First-principles data

Calculations on a Ga atom (bonded to 4 O; 3.01 Å from the defect) at an O vacancy holding one H (charge +1; as H on metal; the missing O was bonded to 2 In and 1 Ga; nearest metals Ga at 1.9 Å, In at 2.1 Å, In at 2.5 Å, Ga at 3.5 Å and In at 3.5 Å) in a-InGaZnO4 (cooling rate 270 K/ps) with r2SCAN meta-GGA (remark: not checked against measurements; a learned potential made the glass; without the cell's charged background, about 0.2 eV higher per unit of positive charge; with the core hole its sign may differ) yield a Ga 1s binding energy shift in the initial-state approximation, relative to the Ga mean in the pristine film of 0.08 eV and an initial-state Ga 1s core-level shift (CLS) from the same atom's binding energy in the pristine structure of 0.06 eV.